{"formula": "orthorhombic HRhS2", "sg": "Pmn2_1", "case": "+0.8% equibiaxial strain in (010)", "xc": "DFT (LDA)", "computed VBM–CBM gap [eV]": 0.37}
{"formula": "tetragonal WNi4Ag3", "sg": "I4/mmm", "xc": "HSEsol", "computed VBM–CBM gap [eV]": 0.00}
{"formula": "MgCd3Se2Te2", "sg": "Cmm2", "xc": "DFT-PBEsol", "computed VBM–CBM gap [eV]": 0.83}
{"formula": "tetragonal AuPd2In2", "sg": "I4mm", "case": "using the AuCu2In2 cell parameters", "xc": "DFT-HSE06", "computed VBM–CBM gap [eV]": 0.00}
{"formula": "tetragonal MgCdS2", "sg": "P4/mmm", "case": "pressure: 3 GPa", "xc": "DFT-HSE06", "computed VBM–CBM gap [eV]": 1.22}
{"formula": "Fe4Mn8In3Ga", "sg": "Pm-3m", "xc": "PBEsol+DMFT", "computed VBM–CBM gap [eV]": 0.00}
{"formula": "TaS2", "sg": "Fmm2", "case": "on the lattice of CrS2", "xc": "rev-vdW-DF2", "computed VBM–CBM gap [eV]": 0.00}
{"formula": "orthorhombic Mo2SSe3", "sg": "Pmm2", "xc": "HISS", "computed VBM–CBM gap [eV]": 1.21}
{"formula": "tetragonal Au4Zn4Ge", "sg": "I4/mmm", "xc": "DFT (LDA)", "computed VBM–CBM gap [eV]": 0.00}
{"formula": "rhombohedral C4Cl3CoO4Pb", "sg": "R3", "xc": "HSE06+D3", "computed VBM–CBM gap [eV]": 3.50}
{"formula": "rutile HfO2", "xc": "B3LYP", "computed VBM–CBM gap [eV]": 5.94, "experimental value": "HfO2 (phase not stated): band gap 5.6 eV (approximate, gate dielectric)"}
{"formula": "AuTlCl4", "sg": "C2/m", "xc": "SCAN", "computed VBM–CBM gap [eV]": 1.66}
{"formula": "monoclinic ZrTiVS6", "sg": "Cm", "xc": "r2SCAN+D3(BJ)", "computed VBM–CBM gap [eV]": 0.00}
{"formula": "orthorhombic Mg2TiSiN4", "sg": "Pmn2_1", "case": "+0.5% equibiaxial strain in (001)", "xc": "DD-RSH-CAM", "computed VBM–CBM gap [eV]": 4.74}
{"formula": "hexagonal Sn2N2Se", "sg": "P6_3/mmc", "xc": "HSE03", "computed VBM–CBM gap [eV]": 0.00}
{"formula": "orthorhombic H4Hg2N2BrCl", "sg": "Pmm2", "xc": "DFT-HSE06", "computed VBM–CBM gap [eV]": 3.50}